{"formula": "aqueous cleavage of the Ge-H bond of GeH(GeH3)2-H (a cluster model of germanium) by HF with H3O⁺", "case": "microsolvated by 3 additional H2O, c(preassociated etchant) = 1 mol/L, direct path without an adduct", "xc": "ωB97M-V/SMD//B3LYP-D4", "remark": "this method missed its lab check", "electronic energy change on forming the reactant complex from the isolated reactants [kJ/mol]": -27.5, "electronic energy of the transition state relative to the separated reactants (Ge-F forms, Ge-H breaks and 3 H transfers) [kJ/mol]": 80.2, "electronic energy of the post-reaction complex with respect to the separated reactants [kJ/mol]": -27.2}
{"formula": "gas-phase dissociation Ta(NEt2)2⁻ → Ta(NEt2)⁻ + NEt2", "xc": "ωB97M-V//ωB97X-D3(BJ)", "remark": "not checked against measurements; a ground state's spin is unsure", "D(0 K) [eV]": 3.84}
{"formula": "dissociation of adsorbed SiCl3CH2CHCH2 into adsorbed SiCl2CH2CHCH2 and an adsorbed Cl atom on Ni-terminated δ-Ni2Si(100) (axes b < a < c)", "xc": "rev-vdW-DF2", "remark": "not checked against measurements", "surface reaction energy ΔE, each adsorbate in its own cell [eV]": -1.22}
{"formula": "gaseous TaCl4(OtBu)", "case": "name: (tert-butoxo)tetrachlorotantalum", "xc": "binary-encounter-Bethe (BEB) theory on Hartree-Fock orbitals with an ωB97M-V threshold", "remark": "not checked against measurements; its ionization threshold is unsure; Hartree-Fock's electronic state may differ from DFT's", "peak total electron-impact ionisation cross-section [Å²]": 26.4, "electron impact energy at maximum σ_ion [eV]": 76}
{"formula": "SiHMe3 adsorbed on bare NiAl(110)", "case": "adsorbed as the whole molecule, 1.08 per square nanometre", "xc": "rev-vdW-DF2", "remark": "the same calculation in r2SCAN+rVV10 missed its lab check", "E_slab+ads − E_slab − E_ads,free [eV]": -0.49}
{"formula": "gas-phase DI channel e⁻ + TeO2F → 2e⁻ + TeOF⁺ + O", "xc": "CCSD(T)//ωB97X-D3(BJ)", "remark": "not checked against measurements", "thermodynamic threshold (T = 0 K) [eV]": 11.76}
{"formula": "α-Al2O3", "sg": "R-3c", "case": "Nb on Al's site, charge +2, no free-carrier scattering, 1e20 defects/cm³, averaged over directions", "xc": "HSE06 (partly with r²SCAN force constants) + T-matrix and Boltzmann transport", "remark": "the same calculation in r2SCAN missed its lab check on dopants that give free carriers; the defect's scattering is probably a little low; may not be converged in the phonon mesh", "κL reduction at 300 K [%]": 28, "increase in inverse thermal conductivity at 300 K [m K/kW]": 10}
{"formula": "2H-MoS2", "sg": "P63/mmc", "case": "Cl on S's site next to interstitial H, 2H polytype, at the measured lattice, charge 0, Cs symmetry, local vibrational mode: the highest of 5, mainly a stretch of Mo-H", "xc": "DFT-r2SCAN", "mode frequency (harmonic) [cm^-1]": 2134, "wavenumber ν̃ in the harmonic approximation for ²H on the defect's H site [cm^-1]": 1516}
{"formula": "cyclo[CH(SiCl2)CHCHCHCH](ad) → C5H5(ad) + SiCl2(ad) step on the Si termination of hexagonal MoSi2(10-11)", "xc": "harmonic transition-state theory on rev-vdW-DF2", "remark": "this method missed its lab check on barriers", "log10 kf(200 °C) in s⁻¹": 2.4, "log10 kf(300 °C) in s⁻¹": 4.4, "log10 kf(400 °C) in s⁻¹": 5.8, "common logarithm of the rate constant of the back reaction in s⁻¹ per site, at 300 °C and unit coverages": 6.7}
{"formula": "polar orthorhombic (space group No. 29) ZrO2 with Ca on 3.12% of cation sites, compensating V_O on 1.56% and uncompensated V_O on 1.56% of O sites", "case": "zero stress, one Zr31CaO62 SQS supercell, coherent switching, oxygen moving across the cation planes, Pbcm pathway", "xc": "r²SCAN+rVV10", "remark": "this method missed its lab check; real films switch at far lower fields", "Ec,int from the path's maximum slope, forward direction [MV/cm]": 13.6, "Ec,int from the path's maximum slope, backward direction [MV/cm]": 13.4}
{"formula": "gas-phase dissociation GeMe2I⁻ → GeMeI + CH3⁻", "xc": "ωB97M-V//ωB97X-D3(BJ)", "remark": "not checked against measurements", "D(0 K) [eV]": 3.93}
{"formula": "free-standing (111) slab of monoclinic (P21/c) ZrO2 with 5 cation layers", "case": "NH groups replacing surface oxygen one for one, 4 per 49 Å² on each face", "xc": "r²SCAN+rVV10", "remark": "not checked against measurements", "mean Bader charge of the cations in cation layer 1, counted inward from the surface and averaged over the two faces [e]": 2.55, "mean Bader charge of the cations in cation layer 2, counted inward from the surface and averaged over the two faces [e]": 2.66, "mean Bader charge of the cations in cation layer 3, counted inward from the surface and averaged over the two faces [e]": 2.67}
{"formula": "gaseous YBr3", "case": "name: yttrium tribromide", "xc": "binary-encounter-Bethe (BEB) theory on Hartree-Fock orbitals with an ωB97M-V threshold", "remark": "not checked against measurements; Hartree-Fock's electronic state may differ from DFT's", "total electron-impact ionization cross section Q_ion(100 eV) [Å²]": 14.6, "total electron-impact ionization cross section Q_ion(200 eV) [Å²]": 11.0, "total electron-impact ionization cross section Q_ion(500 eV) [Å²]": 6.17, "total electron-impact ionization cross section Q_ion(1000 eV) [Å²]": 3.68}
{"formula": "amorphous Ga-Zn oxide (Ga:Zn = 2:1)", "case": "O atom (bonded to 2 Ga and 1 Zn; 3.88 Å from the defect) at interstitial H (charge +1; as a hydroxyl; nearest metals Ga at 2.4 Å, Ga at 2.5 Å, Zn at 2.8 Å, Zn at 2.9 Å and Zn at 3.3 Å)", "xc": "DFT-r2SCAN", "remark": "not checked against measurements; a learned potential made the glass; includes a lasting rearrangement of the glass; without the cell's charged background, about 0.2 eV higher per unit of positive charge; with the core hole its sign may differ", "O 1s binding energy shift in the initial-state approximation, relative to the O mean in the pristine film [eV]": 0.32, "O 1s binding energy shift in the initial-state approximation, relative to the same atom without the defect [eV]": 0.08}
{"formula": "low-density a-InGaZnO4 (ρ = 5.53 g/cm³)", "case": "O atom (of a hydroxyl; neighbours Zn at 2.02 Å (which has 4 O), Zn at 2.06 Å (4 O), Zn at 2.10 Å (4 O); H at 0.972 Å; 0.97 Å from the defect) at interstitial H (charge -1; as a hydroxyl; nearest metals Zn at 2.4 Å, Zn at 2.5 Å, Zn at 2.6 Å, In at 3.3 Å and Ga at 3.4 Å)", "xc": "LAK on r²SCAN geometries", "remark": "such values missed their lab check; a learned potential made the glass; it may ionize in a larger cell; metals trap two of the electrons, and in HSE06 such forms are almost never as stable as charge +1; includes a lasting rearrangement of the glass", "¹⁷O NMR quadrupolar coupling parameter C_Q [MHz]": -6.53, "EFG asymmetry parameter η": 0.35}
{"formula": "bare (110) face of RuAl", "case": "surface Al atom (bonded to 6 Ru and 4 Al; level with the surface's top heavy atom; one of 8 alike)", "xc": "r²SCAN+rVV10", "distance from Al to its nearest bonded Ru neighbour [angstrom]": 2.56, "longest Al–Ru bond length [angstrom]": 2.58, "shortest Al–Al bond [angstrom]": 2.96, "max. Al-Al bond distance [angstrom]": 2.98}